Simulation summary

amorphous InGaZnO4 with a low mass density of 5.53 g cm⁻³, In atom (bonded to 6 O; to 5 O without the defect; 3.20 Å from the defect) at interstitial H (charge -1; as a hydroxyl; nearest metals Ga at 2.3 Å, Ga at 2.4 Å, Ga at 3.0 Å, Ga at 3.0 Å and Ga at 3.1 Å) / r2SCAN (remark: not checked against measurements; a learned potential made the glass; metals trap two of the electrons, and in HSE06 such forms are almost never as stable as charge +1; includes a lasting rearrangement of the glass; without the cell's charged background, about 0.2 eV higher per unit of positive charge; with the core hole its sign may differ) / In 1s binding energy shift in the initial-state approximation, relative to the In mean in the pristine film -0.60 eV / ΔE_B(In 1s, initial state) with respect to the same site in the defect-free cell -0.56 eV